AgBi3O4Br2 (Amm2), Sn substituting for Bi (site 2 of 3), 1 in 9
functional: hybrid DFT (HSE06)
substitutional energy: 0.5 eV

silver metavanadate (P1), gold on the silver site (site 2 of 4), 1 in 8
functional: DFT (PBEsol)
remark: doubtful: it relaxed to a cell whose proportions differ from the given one's by over 8%
substitutional energy: 0.9 eV

silica (P2₁2₁2₁), gold on the silicon site (site 2 of 2), 1 in 16
functional: hybrid DFT (HSE06)
remark: doubtful: it includes the strain energy of another functional's geometry
substitutional energy: 13.1 eV

A-site-ordered perovskite YMn₃Al₄O₁₂, lead on the manganese site, 1 in 6
functional: WC
remark: not the ground state; doubtful: it includes the strain energy of another functional's geometry
substitutional energy: 3.5 eV